Calculated properties

compound & symmetry & system & method & remark & result \\
\hline
4H-SiC & - & complex formed by a C self-interstitial and Sc at the Si position, 4H polytype, charge -2, spin 1/2, on the quasi-cubic site of Si, about Cs symmetry, nucleus: Si with 4 C at 1.73 to 1.88 Å, 1.73 Å from the atom with the most spin, mean of 2 alike & DFT-HSE06 & the isotropic part lacks core polarization & Si-29 contact hyperfine constant 13.9 MHz; anisotropic HF interaction constant b for ²⁹Si (defined by A∥ = a + 2b) -1.11 MHz \\
α-quartz SiO$_{2}$(0001) slab at a geminal hydroxyl coverage of 9.7 OH/nm² & - & etch step (*O)2SiF(OH) + HF(g) + NH3(g) → (*O)2SiF2 + H2O(g) + NH3(g) (HF replacing OH, with NH3 as the proton's relay), 1.44 nm² supercell & HSE06-D3(BJ)//r2SCAN+rVV10 with a CCSD(T) cluster correction & not checked against measurements; a proton is already shared or passed in the adsorbed state & E(slab with both reactants co-adsorbed) − E(slab) − ΣE(isolated molecules) -1.15 eV \\
monoclinic ZrO2 & P21/c & Ti on Zr's site next to a vacancy of O, charge 0, spin 1, on the O site with 3 Zr at a mean 2.09 Å, about C1 symmetry, nucleus: Ti with 6 O at 2.04 to 2.28 Å, part of the defect and with the most spin & r2SCAN on HSE06 geometries & transition-metal guests' couplings missed their lab check; the orbital term is left out, and may be large; in a test radical the isotropic part was over 25% off the all-electron value & dipolar hyperfine constant T for ⁴⁷Ti (A∥ = a$_{iso}$ + 2T) 7.17 MHz \\
tetragonal SrTiO3 & I4/mcm & Ru on Ti's site, charge +1, spin 3/2, about C1 symmetry, nucleus: O with 1 Ru at 1.90 Å, 1 Ti at 2.09 Å and 2 Sr at 2.72 Å, 1.9 Å from the atom with the most spin & r2SCAN on HSE06 geometries & some of the distortion may be the host's own; in a test radical the isotropic part was over 25% off the all-electron value & isotropic hyperfine parameter a for ¹⁷O -7.32 MHz; anisotropic ¹⁷O hyperfine coupling constant b (A∥ = a + 2b) 5.12 MHz \\
aminated monoclinic HfO2(001), with 3.8 bridging NH2 and 3.8 bridging OH per nm², then modified (NH2 replaced by Cl: 3.8 per nm²) & - & recoil ejection of HfCl from the surface, Hf at z$_{top}$ − 2.26 Å (z$_{top}$ = highest atom), HfCl kicked as one unit along the outward normal with its shared ligands, bonded to the surface via 5 Hf-O and 1 Cl-Hf, A = 1.06 nm², T = 0 K, 14.53 eV recoil, single trajectory, fragment = kicked atoms + ligands that went with them − any that came off & r2SCAN molecular dynamics & may be off, as the trajectory didn't conserve energy well & elevation gain of the departing fragment at 173.23 fs 3.51 angstrom; elevation gain of the departing fragment at 228.42 fs 4.01 angstrom; elevation gain of the departing fragment at 277.06 fs 4.50 angstrom; elevation gain of the departing fragment at 323.53 fs 5.01 angstrom \\
TiAlN$_{2}$ & I4$_{1}$/amd & He interstitial, at 1 bar He, assuming no compound formation & RPBE on rescaled r2SCAN geometries & not checked against measurements & log₁₀ solubility of He (He/host atomic ratio) at 100 °C -77.6; log₁₀ solubility of He (He/host atomic ratio) at 400 °C -45.9; log₁₀ solubility of He (He/host atomic ratio) at 800 °C -31.2 \\
reaction Si2H6* → 2 SiH3* on Ni/Si-terminated NiSi(111) precovered with 1.9 dmap per nm² & - & 1.54 nm² cell, dmap: 1-dimethylamino-2-propoxide & rev-vdW-DF2 & this method missed its lab check on clean surfaces' barriers; an adsorbed state may be short-lived; the layer has a lower arrangement that the search missed & activation energy from the adsorbed reactant 0.49 eV \\
amorphous InGa$_{3}$Zn$_{2}$O$_{8}$ with an amorphous Al$_{2}$O$_{3}$ overlayer & - & added O atom (bonded to 1 O at 1.46 Å and 3 Al at 2.05 to 2.12 Å; 2.9 Å into the amorphous Al2O3 from the interface) at interstitial O (charge 0; 2.9 Å into the amorphous Al2O3 from the interface) in a stack & DFT-HSE06 & one small model of the interface; includes a wider rearrangement of the stack & ground-state intrinsic atomic orbital (IAO) charge on the oxygen atom -0.45 e \\
amorphous Ga-Zn oxide (Ga:Zn = 1:1) & - & O atom (neighbours Ga at 1.83 Å (which has 4 O), Ga at 1.88 Å (4 O), Zn at 1.97 Å (5 O)), defect-free, quenched sample 7 & r2SCAN ΔSCF & not checked against measurements; a learned potential made the glass & core-electron binding energy shift ΔCEBE of O 1s from the O mean in the defect-free film 0.30 eV \\
amorphous InGaZnO_x (In/Ga/Zn molar ratio 1/3/6) & - & Zn atom (bonded to 4 O; 3.26 Å from the defect) at interstitial H (charge -1; as H on metal; nearest metals Zn at 1.7 Å, Zn at 1.7 Å, Zn at 3.1 Å, Zn at 3.1 Å and Zn at 3.3 Å) & LAK on r2SCAN geometries & such values missed their lab check; a learned potential made the glass; usually not the lowest form at this charge & QCC C_Q for Zn-67 17.0 MHz \\
polar orthorhombic (Pca21) ZrO2 with Al on 3.12% of the cation sites and Cl on 1.56% of the anion sites & - & stress-free, one quasi-random Zr31AlO63Cl cell, uniform polarization reversal with the polar and spacer layers swapping roles & r2SCAN+rVV10 & not checked against measurements & ferroelectric switching energy barrier 37.4 meV per formula unit; reaction energy of polarization switching, E$_{final}$ − E$_{initial}$, without dopant rearrangement 23.6 meV per formula unit; spontaneous polarization P$_{s}$ (half the switched charge along c) 46.6 μC/cm2 \\
clean Ti(0001) single-crystal surface & - & ordered monolayer of the carboxylic acid C5H10O2 (R-COOH → RCOO* + ½ H2, R = butyl), areal density 3.85 nm⁻², 2-molecule supercell & rev-vdW-DF2 & this kind of calculation missed its lab check; r2SCAN+rVV10's magnetism here may be an artefact; such changes were mostly too negative; a carboxylate has bent over, and binds through its carbon too; without spin, though the layer may be magnetic & change in work function after coating (Δφ) -1.52 eV \\